Task: estimate the r2SCAN+rVV10 result for Ti/h-BN free-standing monolayer with a pentagon-heptagon grain boundary, tilt angle 21.8°, homoelemental N-N bonds (one Ti atom) (adsorbed from below).
Answer: Bader partial charge of titanium 0.40 e, Hirshfeld spin moment of Ti 3.22 Bohr magnetons, N↑ − N↓ 4 Bohr magnetons, shortest Ti–N distance d<sub>min</sub> 2.39 Å and shortest Ti–B distance d<sub>min</sub> 2.45 Å

Task: estimate the r2SCAN meta-GGA result for a Ti atom (bonded to 1 O at 1.80 Å and 5 N at 2.13 to 2.35 Å; in the electrode's outer plane) in a stack of amorphous Ta2O5 between TiN(001) electrodes with 5.2 more O per nm² (remark: one small model of the interface).
Answer: Bader atomic charge Q<sub>B</sub>(Ti) in the electronic ground state 2.08 e

Task: estimate the r2SCAN meta-GGA result for Ti on Ta's site in Ta2N in P-31m.
Answer: partial charge on titanium from Bader analysis 1.35 e, atomic magnetic moment of titanium 0.0 Bohr magnetons, relaxation volume ΔV<sub>rel</sub> -1.7 Å³ and closest Ti-N contact 2.13 Å

Task: estimate the r2SCAN on r2SCAN+rVV10 geometries result for a surface Ti atom (bonded to 5 N, and to O of the adsorbate; 0.1 Å above the adsorbate-free surface's top heavy atom) beside intact adsorbed benzaldehyde on clean TiN(100) (coverage = 0.86/nm2).
Answer: Bader effective charge of titanium in the ground state 2.00 e and Q<sub>Bader</sub> of Ti (final state, incl. core-hole charge) 1.63 e